[GGA-PBEsol] MoGaO3 [P2_1/m] (remark: not the ground state): average volume per atom = 12.7 A^3/atom
[HSE] AgPt [P4/nmm], 4 + 4 superlattice: average volume per atom = 16.3 A^3/atom
[GGA-PBEsol] KCaP [P4/nmm]: electron band mass = 0.38 mₑ
[GGA-PBEsol] HfZrCSe [P63mc]: bulk modulus B0 = 169 GPa